Calculated properties

r2SCANh predicts that BaZn(CO3)2 (P21/m) has an atomic volume of 12.0 Å³/atom.

GW (G₀W₀@r2SCAN) gives ScAlCO (P-3m1) (start: r²SCAN) a calculated VBM–CBM gap of 1.53 eV.

DFT-r2SCAN predicts that YNi3Sn2 (P6/mmm) has an atomic volume of 17.3 Å³/atom.

DFT-PBEsol gives the silver antimonide Ag<sub>3</sub>Sb (P6<sub>3</sub>/mmc, No. 194) a net magnetization of 0.00 Bohr magnetons per atom.